Relaxed structures from a DFT study of CH3OH adsorbed on Al-terminated NiAl(100)

They can include metastable forms and reference structures, such as a clean host or a free molecule. Learned potentials proposed many of the starting structures, and made any amorphous part.

A slab (Al48CH4Ni36O), relaxed in rev-vdW-DF2 with the first 48 atoms held:
90
Lattice="10.3862 0 0 -3.9947 9.5872 0 0 0 25" pbc="T T F"
Al 1.997 0.4 6
Al 5.992 1.198 6
Al -0.399 1.997 6
Al 3.595 2.796 6
Al 7.59 3.595 6
Al 1.198 4.394 6
Al 5.193 5.193 6
Al -1.198 5.992 6
Al 2.796 6.791 6
Al 6.791 7.59 6
Al 0.399 8.389 6
Al 4.394 9.188 6
Ni 0 0 7.44
Ni 3.995 0.799 7.44
Ni 7.989 1.598 7.44
Ni 1.598 2.397 7.44
Ni 5.593 3.196 7.44
Ni -0.799 3.995 7.44
Ni 3.196 4.794 7.44
Ni 7.19 5.593 7.44
Ni 0.799 6.392 7.44
Ni 4.794 7.19 7.44
Ni -1.598 7.989 7.44
Ni 2.397 8.788 7.44
Al 1.997 0.4 8.881
Al 5.992 1.198 8.881
Al -0.399 1.997 8.881
Al 3.595 2.796 8.881
Al 7.59 3.595 8.881
Al 1.198 4.394 8.881
Al 5.193 5.193 8.881
Al -1.198 5.992 8.881
Al 2.796 6.791 8.881
Al 6.791 7.59 8.881
Al 0.399 8.389 8.881
Al 4.394 9.188 8.881
Ni 0 0 10.321
Ni 3.995 0.799 10.321
Ni 7.989 1.598 10.321
Ni 1.598 2.397 10.321
Ni 5.593 3.196 10.321
Ni -0.799 3.995 10.321
Ni 3.196 4.794 10.321
Ni 7.19 5.593 10.321
Ni 0.799 6.392 10.321
Ni 4.794 7.19 10.321
Ni -1.598 7.989 10.321
Ni 2.397 8.788 10.321
Al 2.002 0.403 11.776
Al 6.011 1.201 11.775
Al -0.398 2.008 11.771
Al 3.583 2.785 11.77
Al 7.592 3.6 11.787
Al 1.187 4.384 11.777
Al 5.2 5.188 11.76
Al -1.204 5.977 11.779
Al 2.792 6.788 11.752
Al 6.789 7.605 11.776
Al 0.395 8.39 11.765
Al 4.401 9.195 11.783
Ni 5.558 3.193 13.225
Ni 3.195 4.79 13.204
Ni 0.804 6.39 13.212
Ni 4.784 7.173 13.193
Ni -1.602 7.967 13.233
Ni 2.392 8.773 13.222
Ni -0.001 0.053 13.288
Ni 4.048 0.796 13.257
Ni 8.035 1.594 13.293
Ni 1.586 2.392 13.3
Ni -0.806 3.989 13.332
Ni 7.172 5.635 13.277
Al 2.058 0.368 14.587
Al 6.036 1.197 14.637
Al 3.588 2.798 14.631
Al 7.526 3.617 14.602
Al 1.231 4.434 14.628
Al 5.165 5.199 14.616
Al -1.193 6.004 14.642
Al 2.799 6.779 14.612
Al 6.755 7.636 14.646
Al 0.411 8.368 14.618
Al -0.385 2.023 14.653
Al 4.366 9.119 14.652
O -0.352 1.684 16.586
H 9.71 0.748 16.688
H -0.494 3.542 17.453
C -0.896 2.539 17.636
H 8.392 2.553 17.576
H -0.553 2.156 18.605

A slab (Al48CH4Ni36O), relaxed in rev-vdW-DF2 with the first 48 atoms held:
90
Lattice="10.3862 0 0 -3.9947 9.5872 0 0 0 25" pbc="T T F"
Al 1.997 0.4 6
Al 5.992 1.198 6
Al -0.399 1.997 6
Al 3.595 2.796 6
Al 7.59 3.595 6
Al 1.198 4.394 6
Al 5.193 5.193 6
Al -1.198 5.992 6
Al 2.796 6.791 6
Al 6.791 7.59 6
Al 0.399 8.389 6
Al 4.394 9.188 6
Ni 0 0 7.44
Ni 3.995 0.799 7.44
Ni 7.989 1.598 7.44
Ni 1.598 2.397 7.44
Ni 5.593 3.196 7.44
Ni -0.799 3.995 7.44
Ni 3.196 4.794 7.44
Ni 7.19 5.593 7.44
Ni 0.799 6.392 7.44
Ni 4.794 7.19 7.44
Ni -1.598 7.989 7.44
Ni 2.397 8.788 7.44
Al 1.997 0.4 8.881
Al 5.992 1.198 8.881
Al -0.399 1.997 8.881
Al 3.595 2.796 8.881
Al 7.59 3.595 8.881
Al 1.198 4.394 8.881
Al 5.193 5.193 8.881
Al -1.198 5.992 8.881
Al 2.796 6.791 8.881
Al 6.791 7.59 8.881
Al 0.399 8.389 8.881
Al 4.394 9.188 8.881
Ni 0 0 10.321
Ni 3.995 0.799 10.321
Ni 7.989 1.598 10.321
Ni 1.598 2.397 10.321
Ni 5.593 3.196 10.321
Ni -0.799 3.995 10.321
Ni 3.196 4.794 10.321
Ni 7.19 5.593 10.321
Ni 0.799 6.392 10.321
Ni 4.794 7.19 10.321
Ni -1.598 7.989 10.321
Ni 2.397 8.788 10.321
Al 1.993 0.418 11.775
Al 5.985 1.203 11.76
Al -0.395 2.006 11.783
Al 3.599 2.8 11.787
Al 7.604 3.599 11.776
Al 1.208 4.4 11.77
Al 5.181 5.182 11.779
Al -1.197 5.998 11.776
Al 2.792 6.776 11.777
Al 6.794 7.586 11.765
Al 0.394 8.374 11.77
Al 4.393 9.183 11.752
Ni 4.005 0.766 13.225
Ni 7.977 1.582 13.193
Ni 7.172 5.58 13.233
Ni 4.791 7.194 13.212
Ni 2.393 8.786 13.204
Ni 6.379 9.577 13.222
Ni 1.576 2.437 13.293
Ni 5.639 3.195 13.278
Ni -0.75 4.014 13.287
Ni 3.193 4.785 13.333
Ni 0.799 6.379 13.299
Ni -1.621 8.038 13.257
Al 1.979 0.44 14.637
Al 6.008 1.175 14.616
Al 3.64 2.745 14.602
Al 7.646 3.58 14.646
Al 5.202 5.203 14.642
Al -1.251 6.036 14.587
Al 2.821 6.836 14.628
Al 6.767 7.593 14.618
Al 0.404 8.383 14.631
Al 4.382 9.186 14.612
Al -0.452 1.945 14.652
Al 1.216 4.417 14.653
O 0.889 4.318 16.586
H 0.148 3.661 16.689
H 2.658 4.9 17.454
H 2.32 3.135 17.578
C 1.886 4.144 17.637
H 1.401 4.314 18.605

A slab (Al48CH4Ni36O), relaxed in rev-vdW-DF2 with the first 48 atoms held:
90
Lattice="10.3862 0 0 -3.9947 9.5872 0 0 0 25" pbc="T T F"
Al 1.997 0.4 6
Al 5.992 1.198 6
Al -0.399 1.997 6
Al 3.595 2.796 6
Al 7.59 3.595 6
Al 1.198 4.394 6
Al 5.193 5.193 6
Al -1.198 5.992 6
Al 2.796 6.791 6
Al 6.791 7.59 6
Al 0.399 8.389 6
Al 4.394 9.188 6
Ni 0 0 7.44
Ni 3.995 0.799 7.44
Ni 7.989 1.598 7.44
Ni 1.598 2.397 7.44
Ni 5.593 3.196 7.44
Ni -0.799 3.995 7.44
Ni 3.196 4.794 7.44
Ni 7.19 5.593 7.44
Ni 0.799 6.392 7.44
Ni 4.794 7.19 7.44
Ni -1.598 7.989 7.44
Ni 2.397 8.788 7.44
Al 1.997 0.4 8.881
Al 5.992 1.198 8.881
Al -0.399 1.997 8.881
Al 3.595 2.796 8.881
Al 7.59 3.595 8.881
Al 1.198 4.394 8.881
Al 5.193 5.193 8.881
Al -1.198 5.992 8.881
Al 2.796 6.791 8.881
Al 6.791 7.59 8.881
Al 0.399 8.389 8.881
Al 4.394 9.188 8.881
Ni 0 0 10.321
Ni 3.995 0.799 10.321
Ni 7.989 1.598 10.321
Ni 1.598 2.397 10.321
Ni 5.593 3.196 10.321
Ni -0.799 3.995 10.321
Ni 3.196 4.794 10.321
Ni 7.19 5.593 10.321
Ni 0.799 6.392 10.321
Ni 4.794 7.19 10.321
Ni -1.598 7.989 10.321
Ni 2.397 8.788 10.321
Al 1.996 0.394 11.776
Al 6.004 1.21 11.779
Al -0.409 1.992 11.771
Al 3.581 2.792 11.776
Al 7.587 3.591 11.787
Al 1.194 4.385 11.783
Al 5.2 5.189 11.759
Al -1.194 5.973 11.775
Al 2.797 6.796 11.752
Al 6.797 7.605 11.77
Al 0.397 8.393 11.765
Al 4.399 9.203 11.778
Ni 4.014 0.812 13.232
Ni 3.209 4.809 13.192
Ni 7.18 5.626 13.225
Ni 0.811 6.402 13.222
Ni 4.797 7.193 13.204
Ni 2.4 8.785 13.213
Ni 0.001 0.013 13.3
Ni 7.992 1.607 13.332
Ni 1.548 2.377 13.287
Ni 5.546 3.197 13.278
Ni -0.777 3.955 13.294
Ni -1.575 7.941 13.256
Al 2.05 0.356 14.587
Al 5.983 1.189 14.642
Al 3.538 2.812 14.648
Al 7.545 3.646 14.602
Al 5.177 5.217 14.616
Al -1.181 5.953 14.637
Al 2.808 6.793 14.612
Al 6.787 7.595 14.631
Al 0.423 8.386 14.618
Al 4.37 9.143 14.629
Al -0.418 1.975 14.653
Al 1.252 4.447 14.651
O -0.083 2.076 16.586
H 0.671 2.719 16.681
H 8.521 1.543 17.459
C 9.311 2.282 17.636
H 8.901 3.3 17.569
H -0.593 2.108 18.605
